Relaxed structures from a DFT study of Be on Ga's site next to Te on As's site in InGaAs2 (P-4m2); In and Ga in alternate (001) planes (the real alloy is mostly random)

They can include metastable forms, forms that only their symmetry keeps from distorting, and reference structures, such as a clean host or a free molecule. Many lattices were held, and may come from another functional. Learned potentials proposed many of the starting structures, and made any amorphous part.

A supercell with the defect (31 As, 1 Be, 15 Ga, 16 In and 1 Te atoms), relaxed in r2SCAN:
64
Lattice="8.306 -8.306 0 8.306 8.306 0 0 0 11.8449" pbc="T T T"
In 4.147 -4.118 0.015
In 8.307 0.021 0.005
In 12.451 0 0.012
In 4.166 4.129 0.047
In 8.307 4.155 0.002
In 4.171 0.067 0.051
As 4.152 -2.05 1.605
As 8.314 -2.05 1.624
As 12.458 -2.072 1.604
As 8.294 2.086 1.605
As 12.422 2.088 1.593
As 8.319 6.223 1.615
Te 8.397 -6.216 1.651
As 4.082 2.1 1.691
Ga 6.203 2.068 2.949
Ga 6.219 -2.078 2.965
Ga 10.4 -2.149 2.997
Ga 2.093 -2.027 3.003
Be 2.247 2.048 3.044
Ga 10.357 2.067 2.977
Ga 6.224 6.215 2.958
Ga 14.385 2.073 3.075
As 10.401 -4.297 4.241
As 6.237 -0.006 4.33
As 10.382 -0.031 4.322
As 2.097 0.11 4.263
As 6.238 4.142 4.326
As 10.383 4.16 4.325
As 6.235 -4.139 4.359
As 14.538 -0.029 4.352
In 8.376 -4.154 5.895
In 12.431 -4.154 5.884
In 4.143 -4.134 5.939
In 0.06 0.023 5.896
In 4.131 0.019 5.896
In 8.311 0.007 5.929
In 12.449 0.004 5.934
In 8.309 4.168 5.929
As 8.314 -6.221 7.513
As 4.152 -2.052 7.511
As 8.315 -2.085 7.512
As 12.461 -2.09 7.5
As 4.165 2.086 7.513
As 8.31 2.085 7.524
As 12.458 2.084 7.524
As 8.313 6.251 7.514
Ga 6.24 -6.241 8.867
Ga 6.226 -2.074 8.868
Ga 10.397 -2.085 8.869
Ga 2.084 2.063 8.867
Ga 6.232 2.065 8.887
Ga 10.383 2.065 8.89
Ga 6.223 6.205 8.867
Ga 10.391 6.217 8.875
As 6.203 -4.16 10.227
As 10.428 -4.162 10.231
As 2.122 -0.012 10.237
As 10.384 -0.016 10.247
As 14.508 -0.018 10.226
As 10.386 4.144 10.248
As 6.225 -0.01 10.255
As 6.225 4.14 10.255
In 8.316 -3.99 11.735
In 8.312 8.181 11.742

A supercell with the defect (31 As, 1 Be, 15 Ga, 16 In and 1 Te atoms), relaxed in HSE06:
64
Lattice="8.306 -8.306 0 8.306 8.306 0 0 0 11.8449" pbc="T T T"
In 4.147 -4.12 0.014
In 8.306 0.02 0.007
In 12.453 -0.003 0.01
In 4.165 4.125 0.049
In 8.308 4.154 0.003
In 4.168 0.066 0.053
As 4.152 -2.053 1.601
As 8.316 -2.053 1.618
As 12.46 -2.074 1.6
As 8.293 2.086 1.603
As 12.426 2.087 1.588
As 8.319 6.223 1.611
Te 8.407 -6.218 1.652
As 4.074 2.097 1.692
Ga 10.402 -2.15 2.996
Ga 6.221 -2.078 2.963
Ga 2.094 -2.025 3.003
Be 2.242 2.049 3.043
Ga 6.2 2.067 2.951
Ga 10.359 2.068 2.976
Ga 6.226 6.214 2.958
Ga 14.392 2.072 3.072
As 10.4 -4.3 4.242
As 6.236 -0.007 4.335
As 10.383 -0.03 4.324
As 2.094 0.117 4.262
As 6.237 4.143 4.332
As 10.383 4.163 4.329
As 6.236 -4.139 4.361
As 14.538 -0.027 4.355
In 8.376 -4.157 5.893
In 12.428 -4.155 5.882
In 4.144 -4.134 5.938
In 0.059 0.022 5.895
In 4.126 0.019 5.894
In 8.312 0.006 5.928
In 12.448 0.003 5.934
In 8.309 4.167 5.931
As 8.314 -6.222 7.509
As 4.152 -2.052 7.507
As 8.314 -2.085 7.507
As 12.46 -2.09 7.497
As 4.163 2.086 7.508
As 8.31 2.084 7.521
As 12.459 2.084 7.52
As 8.314 6.252 7.51
Ga 6.24 -6.239 8.867
Ga 6.227 -2.072 8.869
Ga 10.396 -2.083 8.87
Ga 2.084 2.065 8.867
Ga 6.231 2.066 8.887
Ga 10.383 2.065 8.889
Ga 6.225 6.205 8.868
Ga 10.392 6.217 8.876
As 6.204 -4.158 10.232
As 10.427 -4.161 10.236
As 2.122 -0.01 10.241
As 14.511 -0.015 10.231
As 6.224 -0.007 10.263
As 10.383 -0.014 10.253
As 6.225 4.14 10.26
As 10.386 4.144 10.253
In 8.317 -3.996 11.737
In 8.314 8.183 11.744

A supercell with the defect (31 As, 1 Be, 15 Ga, 16 In and 1 Te atoms), relaxed in PBEsol:
64
Lattice="8.306 -8.306 0 8.306 8.306 0 0 0 11.8449" pbc="T T T"
In 4.148 -4.114 0.017
In 8.306 0.025 0.005
In 12.452 0.002 0.009
In 4.167 4.127 0.049
In 8.308 4.16 0.003
In 4.17 0.075 0.051
As 12.459 -2.071 1.602
As 4.151 -2.043 1.606
As 8.317 -2.044 1.626
As 8.292 2.091 1.606
As 12.426 2.09 1.592
As 8.321 6.227 1.617
Te 8.409 -6.209 1.656
As 4.071 2.104 1.701
Ga 10.402 -2.156 2.997
Ga 6.22 -2.08 2.963
Ga 2.095 -2.027 3.007
Be 2.227 2.039 3.029
Ga 6.199 2.063 2.951
Ga 10.359 2.064 2.975
Ga 6.225 6.211 2.956
Ga 14.394 2.071 3.076
As 10.399 -4.312 4.231
As 6.236 -0.01 4.333
As 10.382 -0.034 4.319
As 2.092 0.119 4.259
As 6.235 4.14 4.328
As 10.385 4.159 4.324
As 6.238 -4.138 4.361
As 14.54 -0.033 4.353
In 8.379 -4.153 5.892
In 12.424 -4.154 5.88
In 4.144 -4.132 5.939
In 0.059 0.023 5.897
In 4.126 0.022 5.894
In 8.313 0.008 5.929
In 12.448 0.006 5.933
In 8.309 4.169 5.927
As 8.313 -6.219 7.512
As 8.316 -2.085 7.512
As 12.461 -2.09 7.497
As 4.152 -2.048 7.511
As 4.162 2.089 7.512
As 8.309 2.087 7.522
As 12.458 2.086 7.523
As 8.314 6.252 7.513
Ga 6.227 -2.077 8.87
Ga 10.398 -2.087 8.869
Ga 2.081 2.059 8.866
Ga 6.231 2.063 8.885
Ga 10.382 2.062 8.888
Ga 14.546 2.063 8.867
Ga 6.226 6.201 8.866
Ga 10.391 6.212 8.877
As 6.204 -4.162 10.23
As 10.432 -4.166 10.23
As 2.124 -0.014 10.238
As 10.383 -0.017 10.248
As 14.51 -0.02 10.226
As 6.224 -0.01 10.257
As 6.225 4.137 10.256
As 10.387 4.141 10.251
In 8.321 -3.984 11.736
In 8.313 8.189 11.745

A supercell with the defect (31 As, 1 Be, 15 Ga, 16 In and 1 Te atoms), relaxed in RPBE:
64
Lattice="8.306 -8.306 0 8.306 8.306 0 0 0 11.8449" pbc="T T T"
In 4.145 -4.107 0.018
In 8.309 0.025 0.008
In 12.453 0.005 0.011
In 8.307 4.165 0.006
In 4.175 0.084 0.054
In 4.166 4.126 0.052
As 12.458 -2.069 1.603
As 4.152 -2.039 1.606
As 8.319 -2.045 1.631
As 8.288 2.092 1.607
As 12.428 2.094 1.591
As 8.324 6.23 1.622
Te 8.421 -6.208 1.662
As 4.053 2.105 1.709
Ga 10.405 -2.167 3.002
Ga 6.22 -2.082 2.963
Ga 2.098 -2.023 3.011
Be 2.218 2.035 3.023
Ga 6.192 2.062 2.951
Ga 10.358 2.062 2.974
Ga 6.226 6.21 2.956
Ga 14.399 2.071 3.074
As 10.402 -4.334 4.219
As 2.09 0.132 4.247
As 6.237 -0.01 4.332
As 10.381 -0.039 4.317
As 6.237 4.139 4.327
As 10.386 4.159 4.322
As 6.241 -4.138 4.362
As 14.542 -0.034 4.351
In 8.389 -4.153 5.888
In 12.423 -4.157 5.877
In 4.145 -4.13 5.939
In 0.062 0.026 5.895
In 4.121 0.028 5.888
In 8.313 0.01 5.932
In 12.449 0.009 5.931
In 8.311 4.173 5.928
As 8.311 -6.218 7.513
As 8.314 -2.087 7.512
As 12.458 -2.09 7.494
As 4.149 -2.043 7.508
As 4.163 2.09 7.514
As 8.309 2.09 7.524
As 12.457 2.087 7.524
As 8.312 6.256 7.514
Ga 6.224 -2.082 8.868
Ga 10.397 -2.089 8.87
Ga 2.08 2.056 8.867
Ga 6.232 2.061 8.887
Ga 10.382 2.061 8.89
Ga 14.545 2.06 8.867
Ga 6.222 6.199 8.865
Ga 10.389 6.212 8.877
As 6.201 -4.167 10.23
As 10.433 -4.169 10.229
As 2.128 -0.015 10.238
As 10.384 -0.019 10.247
As 14.51 -0.021 10.226
As 10.385 4.141 10.249
As 6.227 -0.014 10.255
As 6.224 4.135 10.256
In 8.321 -3.982 11.736
In 8.316 8.191 11.747
